## gas-phase reaction Si(CH3)3(NHSi(CH3)3) + SiF(OSiH3)3 → SiF(CH3)3 + Si(CH3)3(NHSi(OSiH3)3), second reactant: a molecular model of a fluoride; surface modeled: silica
PBE0-D3(BJ)//ωB97X-D3(BJ) results
remark: not checked against measurements
reaction enthalpy ΔHr (298 K): -22.2 kJ mol⁻¹

## Al (Fm-3m), cleavage along the (310) plane, cut across the 0.63 Å interlayer gap
RPBE on rescaled r²SCAN geometries results
remark: not checked against measurements
relaxed cleavage energy (sum over both faces, 1×1 cell): 1.90 J/m²
sum of the unrelaxed surface energies of the two cleavage faces (γ1 + γ2): 1.945 J/m²
maximum traction under rigid separation (estimated at the r2SCAN peak-traction opening): 11.5 GPa

## the reaction cyclo[C(CHCH)CCHCHCH]* → cyclo[C(CHC)CCHCHCH]* + H* on Rh(211)
r²SCAN+rVV10//rev-vdW-DF2 results
remark: the same calculation in rev-vdW-DF2 missed its lab check; the slab's lower magnetic state isn't used
Ea from the adsorbed reactant: 0.60 eV

## dried a-SiO2 with strained, exposed Si atoms and 1.4 free OH groups per nm², Hf atom (in C11H13Hf; bonded to 11 C, and to O of the surface) of reacted HfCp2Me2 (split into C11H13Hf (on O) and CH3 (on Si)), surface concentration Γ = 0.69 nm⁻²
HSE06 ΔSCF on r²SCAN+rVV10 geometries results
remark: not checked against measurements; one small patch, and a learned potential made the glass; the surface is metastable, as it has a lower form; other products may be lower; less sure for a transition metal in a compound
core-level Hf 4f7/2 binding-energy shift (relative to Hf bonded to 12 C in gaseous HfCp2Me2): 0.46 eV

## N_O in amorphous In-Ga-Zn-O (In:Ga:Zn = 1:2:1), O site, pre-defect bonds 1.84/1.87 Å to Ga and 2.33 Å to Zn, EF = EC, vs. ½N2 and ½O2
DD-PBE0 results
remark: a learned potential made the glass; not checked against measurements, and a related check on crystals missed; a single hole may be bound too weakly; one site in one model
formation energy in charge state 0: 4.44 eV

## gaseous SnCl3(NSi2H6), name: trichloro(disilylamido)tin
ωB97X-D3(BJ) results
zero-point energy EZP: 1.678 eV

## the reaction CH3OH* → CH3O* + H* on Ni/Si-terminated NiSi(111)
harmonic transition-state theory on rev-vdW-DF2 results
remark: this method missed its lab check on barriers
log10 kf(200 °C) in s⁻¹: 11.5
log10 kf(300 °C) in s⁻¹: 11.8
log10 kf(400 °C) in s⁻¹: 11.9
log10(k_rev/s⁻¹) at 300 °C, per site at unit coverages: -0.8
log10 of the reactive sticking probability at 300 °C: 0.0

## underdense amorphous InGaZnO4 of density 5.53 g/cm³, O atom (of a hydroxyl; neighbours Zn at 2.09 Å (which has 4 O), Ga at 2.11 Å (5 O), In at 2.15 Å (5 O); H at 0.993 Å; 0.99 Å from the defect) at interstitial H (charge +1; as a hydroxyl; nearest metals Zn at 2.5 Å, In at 2.6 Å, Zn at 2.6 Å, Ga at 2.7 Å and Zn at 2.9 Å), broadened by 1 eV, energy scale aligned to the experimental peak of ZnO
r²SCAN with half a core hole results
remark: not checked against measurements; a learned potential made the glass; the structure isn't a minimum in HSE06; includes a lasting rearrangement of the glass
absolute height of the 1st of 3 peaks in the oxygen K-edge absorption spectrum: 0.72 Mb
O K-edge XANES peak height (absolute cross section, 2nd of 3 peaks): 1.36 Mb
σ_peak (O K-edge XAS, peak 3 of 3): 0.88 Mb

## Al2La (Fd-3m)
GGA-PBEsol results
remark: not checked against measurements
Schottky formation energy per f.u. (isolated vacancies): 4.42 eV
antisite defect pair formation energy in the dilute limit, without binding energy: 3.43 eV
EFP(Al) for a non-interacting vacancy and interstitial: 4.75 eV
EFP(La) for a non-interacting vacancy and interstitial: 7.18 eV

## WO2Cl2 on an otherwise clean Cu(111) surface, coverage 1.14 per nm², reacted: split into WO2Cl (on Cu) and Cl (on Cu), 1 W-Cl bond opened
vdW-DF2 results
remark: the same calculation in r2SCAN+rVV10 missed its lab check; other products may be lower
reactive adsorption energy from the gas (negative if exothermic): -0.60 eV

## gaseous Si(OtBu)⁻, triplet, anion of: (tert-butoxo)silicon
ωB97X-D3(BJ) results
r(Si-O): 1.745 Å

## gaseous NbF, name: niobium monofluoride
binary-encounter-Bethe (BEB) theory on Hartree-Fock orbitals with an ωB97M-V threshold results
remark: not checked against measurements; Hartree-Fock's electronic state may differ from DFT's
σ_ion (total, electron impact, 8 eV): 0.181 Å²
σ_ion (total, electron impact, 10 eV): 0.771 Å²
σ_ion (total, electron impact, 12 eV): 1.53 Å²
σ_ion (total, electron impact, 15 eV): 2.45 Å²
σ_ion (total, electron impact, 20 eV): 3.72 Å²
σ_ion (total, electron impact, 30 eV): 5.24 Å²

## added Ir atom in a-SiO2, average of the lowest-energy sites of the cells
r²SCAN results
remark: not checked against measurements; a learned potential made the glass
double donor level (2+/+) above Ev: 1.16 eV
donor level (+/0) above Ev: 2.39 eV
acceptor level (0/-) above Ev: 4.29 eV

## gas-phase dissociative ionization e⁻ + Ru(EtCp)2 → Ru(EtCp)⁺ + EtCp + 2 e⁻
r²SCAN-D4//ωB97X-D3(BJ) results
remark: not checked against measurements
0 K thermochemical threshold energy: 11.32 eV

## gaseous Fe(acac), name: (acetylacetonato)iron
ωB97M-V without VV10//ωB97X-D3(BJ) results
remark: a ground state's spin is unsure
molecular dipole moment: 3.69 D

## TiSi2 (Fddd), (0 1 1) face, outer planes as cut: Si2/Si2/Ti2/Si2 at depths of 0.0/1.0/2.0/3.0 Å, axes: 4.8 × 8.3 × 8.5 Å
r²SCAN+rVV10//rev-vdW-DF2 results
remark: not checked against measurements
workfunction: 4.95 eV
expt.: TiSi2 (Fddd): work function = 4.1 eV

## gaseous RuI(CO)⁺, triplet, cation of: carbonyliodoruthenium
ωB97M-V//ωB97X-D3(BJ) results
remark: the singlet is spin-contaminated, so the true gap is probably about twice this
electronic energy difference (singlet minus triplet): 0.27 eV

## vacancy-compensated Y-doped Pca2₁ ZrO2, Y on 6.25% of cation sites and vacancies on 1.56% of O sites, (001) film, in-plane biaxial strain -1%, a single quasi-random Zr30Y2O63 configuration
r²SCAN results
remark: not checked against measurements
unit-cell edge length a: 5.243 Å
cell parameter b: 5.037 Å
cell parameter c: 5.159 Å

## 3C-SiC, Pt_C, charge +2, defect conc. 1E20 cm-3, w/o free-carrier scattering
PBEsol (partly with r²SCAN force constants) + T-matrix and Boltzmann transport results
remark: the same calculation in r2SCAN missed its lab check on dopants that give free carriers; the defect's scattering is probably a little low; from a small supercell, whose images affect the defect strongly
phonon thermal conductivity at room temperature with mean free paths limited to 20 nm by boundary scattering: 29.1 W/m·K
phonon thermal conductivity at room temperature with mean free paths limited to 100 nm by boundary scattering: 64.4 W/m·K
phonon thermal conductivity at room temperature with mean free paths limited to 1000 nm by boundary scattering: 106 W/m·K

## clean Ru(0001) surface, reaction RuO4 → RuO3* + O* at a full inhibitor layer of 3-hexyne (bound by hexyne → C6H9* + ½ H2; 3.2 per nm²), less one molecule per cell,, 1.57 nm² slab cell, gas phase at 10 Pa
transition-state theory on rev-vdW-DF2//r²SCAN+rVV10 results
remark: not checked against measurements; from a constrained structure, not a true saddle; other bonds change too; with estimated vibrations
log10 of the backward rate constant (s⁻¹) at 250 °C: -1.9

## Si (Fd-3m), boron replacing silicon at the Shockley partial of 30° character, Burgers vector 1/6⟨112⟩, line along ⟨110⟩, glide plane (111), core structure: glide set, with its core atoms paired along the line, one defect per 15.4 Å of line
HSE06 on r²SCAN geometries results
remark: the same calculation in r2SCAN missed its lab check
binding energy to the dislocation (positive = attractive) at a Fermi level 0.16 eV above the VBM: 0.26 eV
binding energy to the dislocation (positive = attractive) at a Fermi level 1.11 eV above the VBM: 0.26 eV

## amorphous oxide with a metal composition of In:Ga:Zn = 3:1:1, O atom (bonded to 4 In at 2.14 to 2.30 Å), defect-free, melt-quenched sample 2
HSE06 on r²SCAN geometries results
remark: such values missed their lab check; a learned potential made the glass
nuclear quadrupole coupling constant C_Q of ¹⁷O: -1.52 MHz

## Ti5Si3 (P63/mcm), dissolved Au, rich limits set by the pure elements or spontaneous vacancies, ignoring other compounds
r²SCAN results
remark: this method missed its lab check
equilibrium Ea for Ti-vacancy-assisted diffusion from the ground-state site, Ti-rich: 7.35 eV
activation energy for Ti-vacancy-mediated diffusion at equilibrium under Si-rich conditions, referenced to the most stable site: 4.02 eV

## amorphous Si42C10O64 cell representing H-free SiOC with 9 at.% C, reaction Si-O + HCl → Si-Cl + H-O of one molecule with one Si-O bond, attack at Si bearing 3 O and 1 C, leaving O attached to 2 Si with a bond angle of 125°, at one 1.68 Å bond selected for a low-energy product
r²SCAN on r²SCAN+rVV10 geometries results
remark: barely checked against measurements; the glass is a bond-switching model; probably about 0.2 eV too low, to judge by coupled cluster on molecules
energy of the transition state with respect to the separated reactants (free molecule and glass): 0.49 eV
activation energy relative to the molecule's lowest-energy state next to the bond: 0.72 eV

## the reaction MoO(OH)* + H* → MoO* + H2O* on Si-terminated tetragonal MoSi2(112)
harmonic transition-state theory on rev-vdW-DF2 results
remark: this method missed its lab check on barriers; the saddle is only one stage's, and another may be higher; DFT didn't follow the whole path
log10 k_fwd (s⁻¹ per site, unit coverages) at 200 °C: -3.0
log10 k_fwd (s⁻¹ per site, unit coverages) at 300 °C: -0.3
log10 k_fwd (s⁻¹ per site, unit coverages) at 400 °C: 1.6
log10(k_rev/s⁻¹) at 300 °C, per site at unit coverages: 10.0

## wurtzite CoO(0001) with 5.7 bridging OH per nm² (a model of cobalt's native oxide), reaction MoO2Cl2 → MoO2Cl* + Cl* at a full inhibitor layer of acetic acid (bound by AcOH + OH* → C2H3O2* + H2O; 5.7 per nm²), 1.40 nm² cell
rev-vdW-DF2//r²SCAN+rVV10 results
remark: not checked against measurements; from a constrained structure, not a true saddle; its electronic state is in doubt; this method nearly closes the oxide's gap
ETS − EIS, with the adsorbed state as initial state (IS): 1.57 eV

## Ta (Im-3m), freestanding 1.17 nm (110) film, 5 monolayers
r²SCAN results
density of states at the Fermi level: 1.14 states/(eV atom)

## clean W(110) surface, reaction [C5H7O2]* + MoCp2H2 → H* + [C5H7O2]MoH(C5H5)2* (MoCp2H2 = bis(cyclopentadienyl)dihydridomolybdenum) at a full inhibitor layer of acetylacetone (enol) (bound by Hacac → C5H7O2* + ½ H2; 2.7 per nm²), 1.48 nm² of surface per supercell
r²SCAN+rVV10 results
remark: not checked against measurements; from a constrained structure, not a true saddle
transition-state energy relative to the separated reactants: 5.16 eV
ETS − EIS, with the adsorbed state as initial state (IS): 5.73 eV

## [Cu(H2O)6]²⁺(aq) ⇌ [Cu(OH)(H2O)5]⁺(aq) + H⁺(aq)
r²SCAN-D4/SMD//B3LYP-D4 with 12 explicit outer waters results
remark: the same calculation in ωB97M-V/SMD missed its lab check; the method's mean absolute error on like measurements is 2.6 log units
−log₁₀ Ka (T = 25 °C): 1.9

## O⁻ production by DEA to gas-phase RhO3 with RhO2 as the neutral fragment
B2GP-PLYP-D3(BJ)//ωB97X-D3(BJ) results
remark: not checked against measurements; the double hybrid and the other functionals disagree
0 K thermochemical threshold energy: 0.33 eV

## gaseous CH2FCCH2
ωB97M-V//ωB97X-D3(BJ) results
remark: not checked against measurements
IP_ad: 7.91 eV

## Ti vacancy in a stack of amorphous SiO2 between TiN(001) electrodes with 1.7 more O per nm², topmost electrode plane facing the oxide at interface 1, 5 N ligands, Ns = 8.6×10¹³ cm⁻²
GGA-PBEsol results
remark: one site in one model; only its sign was checked against measurements
Δφbn (positive if EWF rises): 0.08 eV